With DFT (PBEsol), we obtain for HfO₂, antipolar o-phase (Pbca), Sn on 6.25% of cation sites, 1.56% of O sites vacant and uncompensated (fully relaxed, single Hf₃₀Sn₂O₆₃ SQS) (remark: not checked against measurements) an energy relative to the polar orthorhombic Pca2_1 phase of -11.1 meV per formula unit. Calculations on antipolar orthorhombic Pbca Hf₀.₅Zr₀.₅O₂ with a germanium cation fraction of 6.25% (fully relaxed, single Hf₁₅Zr₁₅Ge₂O₆₄ SQS) with HSE06 on r²SCAN+rVV10 geometries (remark: not checked against measurements) yield an energy relative to the polar orthorhombic Pca2_1 phase of 21.1 meV per formula unit. With DFT (PBEsol), we obtain for antipolar orthorhombic (Pbca) HfO2 with uncompensated vacancies on 1.56% of the O sites (stress-free, Hf32O63 cell) (remark: not checked against measurements) an energy relative to the polar orthorhombic Pca2_1 phase of -17.4 meV per formula unit. Calculations on tetragonal (P42/nmc) ZrO2 with Ta on 12.5% of the cation sites and N on 6.25% of the anion sites (stress-free, one quasi-random Zr28Ta4O60N4 cell) with r2SCAN meta-GGA (remark: the same calculation in r2SCAN+rVV10 missed its lab check) yield an energy relative to the polar orthorhombic Pca2_1 phase of 30.2 meV per formula unit. Calculations on tetragonal (P42/nmc) Hf₀.₅Zr₀.₅O₂ co-doped with Al on 6.25% and Ge on 3.12% of the cation sites, with compensating vacancies on 1.56% of the O sites (fully relaxed, single Zr₁₅Hf₁₄Al₂GeO₆₃ SQS) with DFT-LDA (remark: the same calculation in r2SCAN+rVV10 missed its lab check; the tetragonal cell is distorted, and is tetragonal only on average) yield an energy relative to the polar orthorhombic Pca2_1 phase of -22.0 meV per formula unit. With DFT-LDA, we obtain for antipolar orthorhombic (Pbca) Hf₀.₅Zr₀.₅O₂ with Y on 6.25% of cation sites, compensating vacancies on 1.56% and uncompensated vacancies on 1.56% of O sites (fully relaxed, single Hf₁₅Zr₁₅Y₂O₆₂ SQS) (remark: not checked against measurements) an energy relative to the polar orthorhombic Pca2_1 phase of -10.5 meV per formula unit. With DFT (PBEsol), we obtain for antipolar orthorhombic (Pbca) HfO2 with Sc on 6.25% of the cation sites, compensating vacancies on 1.56% of the O sites and uncompensated vacancies on 3.12% of the O sites (stress-free, one quasi-random Hf30Sc2O61 cell) (remark: not checked against measurements) an energy relative to the polar orthorhombic Pca2_1 phase of -13.4 meV per formula unit. Calculations on monoclinic (P21/c) HfO2 with Sr on 3.12% of the cation sites and compensating vacancies on 1.56% of the O sites (stress-free, one quasi-random Hf31SrO63 cell) with r²SCAN+rVV10 (remark: not checked against measurements) yield an energy relative to the polar orthorhombic Pca2_1 phase of -31.2 meV per formula unit. With HSE06 on r²SCAN+rVV10 geometries, we obtain for HfO₂ in the tetragonal P42/nmc phase with 6.25% aluminum and 6.25% niobium substitution on the cation sublattice (fully relaxed, single Hf₂₈Al₂Nb₂O₆₄ SQS) (remark: the same calculation in r2SCAN+rVV10 missed its lab check; the tetragonal cell is distorted, and is tetragonal only on average) an energy relative to the polar orthorhombic Pca2_1 phase of 15.4 meV per formula unit. With r²SCAN+rVV10, we obtain for antipolar orthorhombic Hf₀.₅Zr₀.₅O₂ (Pbca) with 12.5 cat.% Al, 6.25 cat.% Ti and charge-compensating oxygen vacancies (3.12% of O sites) (fully relaxed, single Hf₁₃Zr₁₃Al₄Ti₂O₆₂ SQS) (remark: not checked against measurements; a more distorted form of the stress-free polar phase is lower) an energy relative to the polar orthorhombic Pca2_1 phase of 12.0 meV per formula unit. Calculations on Nb,N-codoped t-HfO₂ (P42/nmc) with 6.25% Nb on the cation sublattice and 3.12% N on the anion sublattice (fully relaxed, single Hf₃₀Nb₂O₆₂N₂ SQS) with HSE06 on r²SCAN+rVV10 geometries (remark: the same calculation in r2SCAN+rVV10 missed its lab check) yield an energy relative to the polar orthorhombic Pca2_1 phase of 63.6 meV per formula unit. Calculations on antipolar orthorhombic (Pbca) Hf0.75Zr0.25O2 (stress-free, one quasi-random Hf24Zr8O64 cell) with HSE06 on r²SCAN+rVV10 geometries (remark: not checked against measurements) yield an energy relative to the polar orthorhombic Pca2_1 phase of -12.0 meV per formula unit. Calculations on La,F-codoped t-ZrO₂ (P42/nmc) with 12.5% La on the cation sublattice and 6.25% F on the anion sublattice (fully relaxed, single Zr₂₈La₄O₆₀F₄ SQS) with DFT-LDA (remark: the same calculation in r2SCAN+rVV10 missed its lab check; the tetragonal cell is distorted, and is tetragonal only on average) yield an energy relative to the polar orthorhombic Pca2_1 phase of -8.9 meV per formula unit. With HSE06 on r²SCAN+rVV10 geometries, we obtain for Hf₀.₅Zr₀.₅O₂ in the tetragonal P42/nmc phase with 3.12% indium and 3.12% tantalum substitution on the cation sublattice (fully relaxed, single Hf₁₅Zr₁₅InTaO₆₄ SQS) (remark: the same calculation in r2SCAN+rVV10 missed its lab check) an energy relative to the polar orthorhombic Pca2_1 phase of 53.4 meV per formula unit. Calculations on non-polar orthorhombic (Pbcn) HfO2 with Al on 12.5% of the cation sites and compensating vacancies on 3.12% of the O sites (stress-free, one quasi-random Hf28Al4O62 cell) with r²SCAN+rVV10 (remark: not checked against measurements; a more distorted form of the stress-free polar phase is lower) yield an energy relative to the polar orthorhombic Pca2_1 phase of 17.0 meV per formula unit. With HSE06 on r²SCAN+rVV10 geometries, we obtain for Pbcn-ZrO₂ containing 6.25 at.% Sc (cation basis) and 3.12 at.% F (anion basis) (fully relaxed, single Zr₃₀Sc₂O₆₂F₂ SQS) (remark: not checked against measurements) an energy relative to the polar orthorhombic Pca2_1 phase of 51.3 meV per formula unit.